1. pristine Re(0001), ordered monolayer of the phosphonic acid C12H27O3P (R-PO(OH)2 → RPO3H* + ½ H2, R = dodecyl), coverage 5.08 molecules nm⁻², 1 per surface cell: optB88-vdW on rev-vdW-DF2 geometries (remark: not checked against measurements) average reaction energy per adsorbate (uncoated surface and gas as reference, negative = favourable) -3.68 eV
2. pristine Ni(111), ordered monolayer of the sulfonic acid C4H10O3S (R-SO3H → RSO3* + ½ H2, R = butyl), coverage 3.85 molecules nm⁻², 1 per surface cell: optB88-vdW on rev-vdW-DF2 geometries (remark: not checked against measurements) average reaction energy per adsorbate (uncoated surface and gas as reference, negative = favourable) -1.55 eV
3. unpassivated (10$\bar{1}$0) face of wurtzite ZnO, ordered monolayer of the thiol C12H23F3S (R-SH → RS* + H*, R = 12,12,12-trifluorododecyl, H* on a surface anion), coverage 2.98 molecules nm⁻², 1 per surface cell: rev-vdW-DF2 (remark: not checked against measurements) average reaction energy per adsorbate (uncoated surface and gas as reference, negative = favourable) -2.85 eV, energy change per unit area on reaction of the gas with the uncoated surface (negative if energy is released) -8.5 eV/nm²
4. alpha-phase Al$_2$O$_3$ with a clean exposed (0001) plane, ordered monolayer of the carboxylic acid C7H5F9O2 (R-COOH → RCOO* + H*, R = 1H,1H,2H,2H-perfluorohexyl, H* on a surface anion), coverage 3.41 molecules nm⁻², 2 per surface cell: rev-vdW-DF2 (remark: not checked against measurements) average reaction energy per adsorbate (uncoated surface and gas as reference, negative = favourable) -2.74 eV, energy change per unit area on reaction of the gas with the uncoated surface (negative if energy is released) -9.3 eV/nm²
5. bare TiO$_2$(110) in the rutile structure, ordered monolayer of the phosphonic acid C4H11O3P (R-PO(OH)2 → RPO3H* + H*, R = butyl, H* on a surface anion), coverage 3.49 molecules nm⁻², 2 per surface cell: rev-vdW-DF2 (remark: not checked against measurements; sensitive to the slab's thickness; protons moved, so the layer isn't quite the equation's product) average reaction energy per adsorbate (uncoated surface and gas as reference, negative = favourable) -2.59 eV, energy change per unit area on reaction of the gas with the uncoated surface (negative if energy is released) -9.0 eV/nm²
6. pristine Rh(111), ordered monolayer of the alcohol C12H26O (R-OH → RO* + ½ H2, R = dodecyl), coverage 5.36 molecules nm⁻², 1 per surface cell: optB88-vdW on rev-vdW-DF2 geometries (remark: not checked against measurements) average reaction energy per adsorbate (uncoated surface and gas as reference, negative = favourable) -1.58 eV
7. diamond(111), with one H on each top C atom, ordered monolayer of the alkene C8H8 (C-H* + R-CH=CH2 → C-CH2CH2R*, R = phenyl), 3.65 molecules per nm², 1 per cell: r2SCAN+rVV10 on rev-vdW-DF2 geometries (remark: not checked against measurements) average reaction energy per adsorbate (uncoated surface and gas as reference, negative = favourable) -0.59 eV
8. (2×1)-reconstructed Ge(100) surface with each dimer atom capped by a single H, ordered monolayer of the alkene C14H25F3 (Ge-H* + R-CH=CH2 → Ge-CH2CH2R*, R = 12,12,12-trifluorododecyl), coverage 3.13 molecules nm⁻², 2 per surface cell: rev-vdW-DF2 (remark: not checked against measurements) average reaction energy per adsorbate (uncoated surface and gas as reference, negative = favourable) -2.23 eV, energy change per unit area on reaction of the gas with the uncoated surface (negative if energy is released) -7.0 eV/nm²
9. bare GaN(10-10), ordered monolayer of the thiol C12H23F3S (R-SH → RS* + H*, R = 12,12,12-trifluorododecyl, H* on a surface anion), 2.43 molecules per nm², 2 per cell: BEEF-vdW on rev-vdW-DF2 geometries (remark: not checked against measurements) average reaction energy per adsorbate (uncoated surface and gas as reference, negative = favourable) -3.29 eV
10. bare WC(0001), ending in W, ordered monolayer of the amine C12H27N (R-NH2 → RNH2*, R = dodecyl), coverage 5.47 molecules nm⁻², 2 per surface cell: BEEF-vdW on rev-vdW-DF2 geometries (remark: not checked against measurements) average reaction energy per adsorbate (uncoated surface and gas as reference, negative = favourable) -1.20 eV, work function of the unfunctionalized surface 5.10 eV
11. bare Pt(111), ordered monolayer of the phosphonic acid C18H39O3P (R-PO(OH)2 → RPO3H* + ½ H2, R = octadecyl), 4.28 molecules per nm², 2 per cell: optB88-vdW on rev-vdW-DF2 geometries (remark: not checked against measurements) average reaction energy per adsorbate (uncoated surface and gas as reference, negative = favourable) -2.91 eV
12. pristine Cu(100), ordered monolayer of the alkyne C12H5F17 (R-C≡CH → RCC* + ½ H2, R = 1H,1H,2H,2H-perfluorodecyl), coverage 2.63 molecules nm⁻², 1 per surface cell: r2SCAN+rVV10 on rev-vdW-DF2 geometries (remark: not checked against measurements) average reaction energy per adsorbate (uncoated surface and gas as reference, negative = favourable) -2.30 eV, work function of the unfunctionalized surface 4.66 eV
13. pristine Al(111), ordered monolayer of the alkyne C8H6 (R-C≡CH → RCC* + ½ H2, R = phenyl), coverage 4.84 molecules nm⁻², 2 per surface cell: optB88-vdW on rev-vdW-DF2 geometries (remark: not checked against measurements; a thicker slab binds a little more weakly) average reaction energy per adsorbate (uncoated surface and gas as reference, negative = favourable) -1.09 eV
14. pristine Mo(110), ordered monolayer of the sulfonic acid C6H6O3S (R-SO3H → RSO3* + ½ H2, R = phenyl), coverage 4.09 molecules nm⁻², 2 per surface cell: rev-vdW-DF2 (remark: not checked against measurements) average reaction energy per adsorbate (uncoated surface and gas as reference, negative = favourable) -2.86 eV, energy change per unit area on reaction of the gas with the uncoated surface (negative if energy is released) -11.7 eV/nm², work function of the unfunctionalized surface 4.85 eV
15. bare tetragonal W2N(001), of the β-Mo2N type, ordered monolayer of the phosphonic acid C18H39O3P (R-PO(OH)2 → RPO3H* + ½ H2, R = octadecyl), 3.64 molecules per nm², 2 per cell: optB88-vdW on rev-vdW-DF2 geometries (remark: not checked against measurements; the uncoated surface has a lower, rebuilt form) average reaction energy per adsorbate (uncoated surface and gas as reference, negative = favourable) -5.62 eV
16. pristine Pd(111), ordered monolayer of the carboxylic acid C7H6O2 (R-COOH → RCOO* + ½ H2, R = phenyl), coverage 4.36 molecules nm⁻², 2 per surface cell: BEEF-vdW on rev-vdW-DF2 geometries (remark: not checked against measurements; r2SCAN+rVV10's magnetism here may be an artefact) average reaction energy per adsorbate (uncoated surface and gas as reference, negative = favourable) -0.19 eV, work function of the unfunctionalized surface 5.48 eV